First-principles data

Hf1 Os4 Sc2 Ta1 in P4/mmm
functional: DFT (PBEsol)
electron-phonon resistivity ρe-ph at room temperature in the lowest-resistivity direction (SOC included): 4.90 μΩ-cm
resistivity anisotropy ρ_max/ρ_min with SOC: 1.04
Ziman electron-phonon resistivity at 77 K with SOC: 0.76 μΩ-cm
relative temperature coefficient of the electron-phonon resistivity, d(ln ρ)/dT, at room temperature with spin-orbit coupling (SOC): 0.365 % per K
Drude momentum relaxation time at room temperature including spin–orbit interaction: 40.3 fs
ħω_p (PBEsol+SOC): 4.91 eV

hexagonal MoP
functional: DFT (PBEsol)
electron-phonon resistivity ρe-ph at room temperature in the lowest-resistivity direction (SOC included): 8.35 μΩ-cm
resistivity anisotropy ρ_max/ρ_min with SOC: 1.39
Ziman electron-phonon resistivity at 77 K with SOC: 0.90 μΩ-cm
relative temperature coefficient of the electron-phonon resistivity, d(ln ρ)/dT, at room temperature with spin-orbit coupling (SOC): 0.411 % per K
Drude momentum relaxation time at room temperature including spin–orbit interaction: 15.4 fs
ħω_p (PBEsol+SOC): 5.56 eV

Ta4NbRe3 in P4/mmm
functional: DFT (PBEsol)
electron-phonon resistivity ρe-ph at room temperature in the lowest-resistivity direction (SOC included): 4.53 μΩ-cm
resistivity anisotropy ρ_max/ρ_min with SOC: 1.80
Ziman electron-phonon resistivity at 77 K with SOC: 0.74 μΩ-cm
relative temperature coefficient of the electron-phonon resistivity, d(ln ρ)/dT, at room temperature with spin-orbit coupling (SOC): 0.367 % per K
Drude momentum relaxation time at room temperature including spin–orbit interaction: 32.9 fs
ħω_p (PBEsol+SOC): 5.28 eV

Nb2 Re3 Ta2 in I4/mmm
functional: DFT (PBEsol)
electron-phonon resistivity ρe-ph at room temperature in the lowest-resistivity direction (SOC included): 6.12 μΩ-cm
resistivity anisotropy ρ_max/ρ_min with SOC: 1.64
Ziman electron-phonon resistivity at 77 K with SOC: 0.90 μΩ-cm
relative temperature coefficient of the electron-phonon resistivity, d(ln ρ)/dT, at room temperature with spin-orbit coupling (SOC): 0.372 % per K
Drude momentum relaxation time at room temperature including spin–orbit interaction: 31.6 fs
ħω_p (PBEsol+SOC): 4.69 eV

ScMgAu2 in Fm-3m
functional: DFT (PBEsol)
electron-phonon resistivity ρe-ph at room temperature in the lowest-resistivity direction (SOC included): 18.23 μΩ-cm
resistivity anisotropy ρ_max/ρ_min with SOC: 1.00
Ziman electron-phonon resistivity at 77 K with SOC: 4.01 μΩ-cm
relative temperature coefficient of the electron-phonon resistivity, d(ln ρ)/dT, at room temperature with spin-orbit coupling (SOC): 0.344 % per K
Drude momentum relaxation time at room temperature including spin–orbit interaction: 7.5 fs
ħω_p (PBEsol+SOC): 5.99 eV

Au1 B1 Ca1 Pt2 in P4mm
functional: DFT (PBEsol)
electron-phonon resistivity ρe-ph at room temperature in the lowest-resistivity direction (SOC included): 8.18 μΩ-cm
resistivity anisotropy ρ_max/ρ_min with SOC: 1.10
Ziman electron-phonon resistivity at 77 K with SOC: 1.54 μΩ-cm
relative temperature coefficient of the electron-phonon resistivity, d(ln ρ)/dT, at room temperature with spin-orbit coupling (SOC): 0.379 % per K
Drude momentum relaxation time at room temperature including spin–orbit interaction: 35.5 fs
ħω_p (PBEsol+SOC): 3.98 eV

ScHfN2 in R-3m
functional: DFT (PBEsol)
electron-phonon resistivity ρe-ph at room temperature in the lowest-resistivity direction (SOC included): 10.03 μΩ-cm
resistivity anisotropy ρ_max/ρ_min with SOC: 1.02
Ziman electron-phonon resistivity at 77 K with SOC: 0.66 μΩ-cm
relative temperature coefficient of the electron-phonon resistivity, d(ln ρ)/dT, at room temperature with spin-orbit coupling (SOC): 0.482 % per K
Drude momentum relaxation time at room temperature including spin–orbit interaction: 10.6 fs
ħω_p (PBEsol+SOC): 6.75 eV

Po2 Sb1 Te2 in R-3m
functional: DFT (PBEsol)
electron-phonon resistivity ρe-ph at room temperature in the lowest-resistivity direction (SOC included): 31.84 μΩ-cm
resistivity anisotropy ρ_max/ρ_min with SOC: 1.51
Ziman electron-phonon resistivity at 77 K with SOC: 8.16 μΩ-cm
relative temperature coefficient of the electron-phonon resistivity, d(ln ρ)/dT, at room temperature with spin-orbit coupling (SOC): 0.339 % per K
Drude momentum relaxation time at room temperature including spin–orbit interaction: 4.9 fs
ħω_p (PBEsol+SOC): 5.27 eV

ScTi2Ru3 in P4/mmm
functional: DFT (PBEsol)
electron-phonon resistivity ρe-ph at room temperature in the lowest-resistivity direction (SOC included): 4.57 μΩ-cm
resistivity anisotropy ρ_max/ρ_min with SOC: 1.13
Ziman electron-phonon resistivity at 77 K with SOC: 0.58 μΩ-cm
relative temperature coefficient of the electron-phonon resistivity, d(ln ρ)/dT, at room temperature with spin-orbit coupling (SOC): 0.380 % per K
Drude momentum relaxation time at room temperature including spin–orbit interaction: 37.5 fs
ħω_p (PBEsol+SOC): 5.24 eV